Computed values

| Crystal | System | Theory | Wiberg bond order from Ge to the ligand's alcohol O | Ge-O(carboxyl) bond order (Wiberg) | WBO(Ge–OH) | Germanium–water Wiberg bond order (WBO) |
|---|---|---|---|---|---|---|
| water-solvated [Ge(C4H4O6)(OH)2(H2O)] complex | trigonal bipyramidal, singlet, ligand bound by 1 alcohol O and 1 carboxyl O, protonated at alcohol O and carboxyl O; ligand, in any protonation state: L-tartrate | ωB97M-V/SMD//B3LYP-D4 with no outer waters | 0.68 | 0.52 | 0.78 | 0.34 |